* Ga4PAs2Sb [P3m1, trigonal], Te_Sb (site 1 of 2), 1 of 6 replaced: TM (remark: doubtful: it includes the strain energy of another functional's geometry) substitution energy 0.35 eV
* RuCu3Zn4 [P4/mmm, tetragonal], Ag_Zn, 1 of 16 replaced: r²SCAN+SOC (remark: doubtful: it includes the strain energy of another functional's geometry) substitution energy 0.73 eV